{"compound": "LiSi2P3", "space_group": "Cmc2_1, orthorhombic", "method": "LAK", "net magnetization [μB per atom]": 0.00}
{"compound": "Ba2(NO3)(OH)3", "space_group": "P-62m, hexagonal", "method": "rev-vdW-DF2", "net magnetization [μB per atom]": 0.00}
{"compound": "C14 TiZn2", "space_group": "P63/mmc", "method": "DFT (r2SCAN)", "shear modulus [GPa]": 78.7, "Young's modulus [GPa]": 193}
{"compound": "Ca2RhCu3", "space_group": "R-3m, rhombohedral", "method": "DFT (r2SCAN)", "density [g/cm³]": 6.15, "formation energy with respect to competing phases [meV per atom]": -23, "cohesive energy of the solid [eV/atom]": 3.81, "density of states at the Fermi energy [per eV per atom]": 0.32}